According to RPBE, Al2Ga2N6ScY (Pmm2) (remark: doubtful: it includes the strain energy of another functional's geometry) has an energy of mixing from YSc3Ga2N6 and YAl3Ga2N6 in the Pmm2 structure of -0.387 meV/atom.